compound  symmetry  case  theory  remark  surface energy γ [J/m²]
MgMnSi2O6  C2/c  (010) surface  r2SCAN+U  -  1.08
rhombohedral Ga2Co3Ge2  R-3m, rhombohedral  (01-12) slab, spin polarization neglected  r2SCAN+rVV10  -  1.64
orthorhombic CdHg2Se2S  Cmc21, orthorhombic  (010) slab  r2SCAN+rVV10  -  0.34
hexagonal InV2N  P63/mmc, hexagonal  (10-11) slab  DFT (PBEsol)  -  1.65
pyrochlore La2Ti2O7  Fd-3m  (111) surface  r2SCAN+rVV10  may be polar  1.35
mullite-type Al5O9B  -  (010) slab  r2SCAN meta-GGA  -  1.47
hexagonal GaZnTi6  P-6m2, hexagonal  (10-13) slab  r2SCAN meta-GGA  -  1.62
Hf2TiN  P63/mmc  (0001) surface  r2SCAN meta-GGA  -  2.20
orthorhombic CuPdCa  Imma, orthorhombic  (110) slab  r2SCAN meta-GGA  -  1.08
orthorhombic SnAg2Te3  Imm2, orthorhombic  (101) slab  r2SCAN+rVV10  -  0.40
orthorhombic CALYO (CaYAlO4)  Cmcm, orthorhombic  (100) slab  r2SCAN meta-GGA  -  1.44
orthorhombic Sc5Ge4  Pnma, orthorhombic  (100) slab  r2SCAN meta-GGA  -  1.36